{"formula": "amorphous Al2O3 with 7.2 OH per nm²", "case": "reaction RuCpEt(CO)2 → Ru(C5H5)Et(CO)* + CO (RuCpEt(CO)2 = dicarbonyl(cyclopentadienyl)(ethyl)ruthenium), 1.11 nm² cell", "xc": "r2SCAN+rVV10", "remark": "one patch of a glass that a learned potential made; the slab has a lower form", "Ru–O separation at the saddle point for the bond that forms [Å]": 2.71, "Ru–C separation at the saddle point for the bond that breaks [Å]": 2.62, "lower bound on the saddle-point imaginary frequency [cm⁻¹]": 131}